PuBa<sub>2</sub>TlO<sub>6</sub> (space group C2/m)
functional: DFT (r2SCAN)
energy above hull: 34 meV/atom
cohesive energy: 5.19 eV/atom
density: 7.53 g/cm³
formation energy with spin-orbit coupling: -2.597 eV/atom

Ni<sub>3</sub>Li<sub>2</sub>O<sub>6</sub> (space group P-1)
functional: r2SCAN+U
energy above hull: 34 meV/atom
density: 4.74 g/cm³